[MACE-MPA-0 (machine-learned potential)] BaAl2ZrO6 (P4/mmm): volume = 10.9 Å³ per atom